LaPdCu in P-6m2, hexagonal / r2SCAN / average Bader volume of La 22.2 Å³ / average Bader volume of Pd 24.2 Å³ / average Bader volume of Cu 18.4 Å³
HfZr9Zn2 in P4/mmm, tetragonal / r2SCAN / hafnium 5d occupation number per atom 3.0 / normalized first moment of the occupied Hf 5d projected density of states about EF -1.48 eV / zirconium 4d occupation number per atom 3.2 / normalized first moment of the occupied Zr 4d projected density of states about EF -1.38 eV / zinc 3d occupation number per atom 9.9 / normalized first moment of the occupied Zn 3d projected density of states about EF -6.81 eV
CaPtIn3 in I4mm / r2SCAN / bandwidth of hyperbolic dispersion 0.00 eV / mean interband ε″ (800–2500 nm) 18
Mg2NiPt in I4/mmm, tetragonal / r2SCAN / ε″ (interband, 3 eV) 9.3 / ε″ (interband, 5 eV) 5.0
Ce3Si2 in P4/mbm, tetragonal / r2SCAN / plasma frequency 1.14 eV / rms band velocity at the Fermi level 1.06 ×10⁵ m/s / ρλ 46.9 ×10⁻¹⁶ Ω m² / minimum plasma frequency 0.98 eV / plasma frequency along the direction where it is highest 1.40 eV / ρλ along the most favorable axis 35.1 ×10⁻¹⁶ Ω m²
Cs2Tl2Se3 in C2/m, monoclinic / r2SCAN+rVV10 / electron density-of-states effective mass 0.94 m_0 / effective density of states for electrons at room temperature 2.3e+19 cm⁻³ / energy offset of the second conduction band from the first 1.60 eV / valence-band hole effective mass 0.92 m_0 / valence-band density-of-states effective mass 2.1 m_0 / VB effective density of states at room temperature 7.8e+19 cm⁻³
Zr3Bi2Te in Cmcm, orthorhombic / r2SCAN / Fermi-level density of states 0.16 per eV per atom
Ti3Pt2Ga in P4/mmm, tetragonal / r2SCAN / bandwidth of hyperbolic dispersion 0.00 eV / mean interband ε″ (800–2500 nm) 34
HfTiSi2O8 in I-4m2, tetragonal / r2SCAN / SOC-corrected cohesive energy 6.79 eV/atom
SrCoI4 in I41/amd, tetragonal / r2SCAN+U+rVV10 / abs(m_spin) on Co (SOC) 2.57 Bohr magnetons
MoCrPt6 in P4/mmm, tetragonal / r2SCAN / average Bader charge of Mo 1.29 e / average Bader charge of Cr 1.12 e / average Bader charge of Pt -0.40 e
SrAg2Sb2 in I4/mmm, tetragonal / r2SCAN+rVV10 / distance between the nearest silver and antimony atoms 2.81 Å / distance between the nearest strontium and antimony atoms 3.56 Å
CaV3O5 in P21/m, monoclinic / r2SCAN+U shifted to the HSE06 gap / n∞ 2.64 / ε∞ 6.99 / long-wavelength Δn 0.957 / birefringence (λ = 589 nm) 1.704 / E_onset (direct absorption, α = 1/μm) 1.37 eV / computed onset–gap separation (E_onset − E_gap) 0.00 eV
YTe in P63/mmc, hexagonal / r2SCAN+rVV10 / unscreened Drude plasma energy 2.43 eV / minimum unscreened plasma energy over polarizations 2.01 eV / lowest plasmon energy ħω_pl 15.91 eV / plasmonic quality factor −ε1/ε2 at 633 nm 0.97 / αs (opaque sample) 46 % / visible light transmittance of a 10 nm film 67 %
C12H8N2O4Pd in P21/c, monoclinic / r2SCAN+rVV10 / ΔEf -0.28 eV/atom
VCr3 in Immm, orthorhombic / r2SCAN / (ρλ)_max (worst transport axis) 17.8 ×10⁻¹⁶ Ω m²